{"compound": "K2TiCl4", "space_group": "No. 15", "method": "r2SCAN+U", "shear modulus [GPa]": 7, "Young's modulus [GPa]": 18}
{"compound": "Cu2Au13", "space_group": "No. 2", "method": "r²SCAN", "shear modulus [GPa]": 19, "Young's modulus [GPa]": 55}
{"compound": "Cu5Nb4O12", "space_group": "No. 12", "method": "r²SCAN", "shear modulus [GPa]": 31, "Young's modulus [GPa]": 86}
{"compound": "KCoO2", "space_group": "No. 166", "method": "r2SCAN+U+rVV10", "shear modulus [GPa]": 96, "Young's modulus [GPa]": 238}
{"compound": "IrOsSbTeSeS", "space_group": "Pca21", "method": "r2SCAN+rVV10", "shear modulus [GPa]": 102, "Young's modulus [GPa]": 253}
{"compound": "Co2TaAl", "space_group": "No. 194", "method": "r²SCAN", "shear modulus [GPa]": 109, "Young's modulus [GPa]": 273}
{"compound": "Fe6Co5Si", "space_group": "No. 44", "method": "r²SCAN", "shear modulus [GPa]": 122, "Young's modulus [GPa]": 307}
{"compound": "Ni8IrAl8Si2", "space_group": "No. 166", "method": "PBEsol", "shear modulus [GPa]": 78, "Young's modulus [GPa]": 203}